## W diffusion along the Σ5(210)[001] STGB in fcc Rh
r²SCAN results
remark: this method missed its lab check
migration energy of the W–vacancy pair on Rh sites along [001]: 1.41 eV
migration energy of the W–vacancy pair on Rh sites along [1-20]: 1.66 eV
migration activation energy Em of interstitial(cy) W parallel to [001]: 1.04 eV
migration activation energy Em of interstitial(cy) W parallel to [1-20]: 1.47 eV